Co3 Ge4 Ir1 La4 [I-42m, #121] by HSE => near-Fermi-level density of states (DOS, window half-width ≈ 0.4 eV) 0.402 states/eV per atom, spin polarisation near the Fermi level 6.64 %, largest local magnetic moment (spin contribution) 1.941 Bohr magnetons
As2 Ba1 Cu4 [Cmmm, #65], ε_biax = +1.2% in the (100) plane by GGA-PBEsol => calculated band-gap energy 0.0 eV
Cu1 In3 Sb2 Te2 [P-4m2, #115], -3% uniaxial deformation along [100] by GGA-PBEsol => volume per atom 32 Å^3/atom
Ag5 Ni1 [Cmmm, #65] by GGA-PBEsol (remark: without LO-TO splitting) => top zone-centre optical mode 194 1/cm
B3 C1 Ti4 [Cm, #8] by r²SCAN => volume per atom 10 Å^3/atom
F6 Rh1 Zn1 [R-3, #148] by r²SCAN => largest local magnetic moment (spin contribution) 0.641 Bohr magnetons
As1 P1 Se1 Te2 [C2/m, #12] by GGA-PBEsol => calculated band-gap energy 0.2 eV
ordered Cd0.2Hg0.6Zn0.2Se [R3m, #160] by PET-OMat-S (machine-learned potential) => lowest Γ-point phonon frequency excluding acoustic modes (imaginary reported as negative) 19.28 1/cm, directionally averaged lattice thermal conductivity κL at room temperature 0.910 W m-1 K-1, κL perpendicular to c at room temperature 1.012 W m-1 K-1, average κL at room temperature (isotopically pure) 0.915 W m-1 K-1
As1 Ca1 Cu2 Si1 [I4mm, #107] by GGA-PBEsol => calculated band-gap energy 0.0 eV
Ag1 Au1 Ba1 Mg2 [I4mm, #107] by vdW-DF => volume per atom 28 Å^3/atom
Ca6SnO8 [Fm-3m] by r2SCAN+D3(BJ) => volume per atom 14 Å^3/atom
Mo1 N2 Zr1 [P-6, #174] by DFT-LDA (remark: doubtful: it includes the strain energy of another functional's geometry) => ΔEf -1.4 eV/atom
As1 Rh1 Se1 [P213, #198], cell parameters taken from RhAsTe by r²SCAN => calculated band-gap energy 0.8 eV
Bi1 Cd1 I6 Rb1 [P312, #149] by r²SCAN => volume per atom 48 Å^3/atom
Al1 Se1 Si1 [R-3m, #166], cell parameters taken from AlSiS by DD-PBE0 => calculated minimum vertical band gap 2.696 eV
CoAgTe4 [P2/m] by r²SCAN => d_min(Co–first shell) 2.552 angstrom, maximum first-shell bond length around cobalt 2.602 angstrom